DFT results

antiperovskite Na3OCl, Va_Cl⁰, 40-atom simulation cell, with respect to the elemental phases
functional: vdW-DF-C09
remark: doubtful: it includes the strain energy of another functional's geometry
defect formation energy: 5.04 eV

NaSi2(001) surface in #213, 8.0 Å thick
functional: rSCAN
computed band gap: 0.00 eV

ordered Hf0.75Zr0.25O2 in #25, Bi_Hf (site 1 of 2), site fraction 1/6
functional: PBE
net spin moment of the cell: 0.983 μB
largest spin moment on one atom: 0.158 μB

ordered In0.75Al0.25P in #111, Cd_Al, doped at 1 in 4, biaxially strained by -2.4% in the (001) plane
functional: LDA
remark: doubtful: it includes the strain energy of another functional's geometry
substitution energy: 1.76 eV

BaFe2S3(110) surface in #63, 19.8 Å thick
functional: PBEsol
remark: doubtful
work function: 3.39 eV

ordered CuIn0.5Al0.5O2(010) surface in #12, 7.7 Å thick
functional: PBE
electron affinity: 4.42 eV

ZrTi2Ta2N5 in #71
functional: PBE
volume: 10.6 Å³ per atom

ordered W0.5Mo0.5N in #194, C_N, site fraction 1/16
functional: PBEsol
lattice constant a: 2.841 Å
lattice constant c: 11.37 Å
mean distance from the doped site to its 6 nearest neighbours: 2.153 Å
change in volume per atom: 0.192 %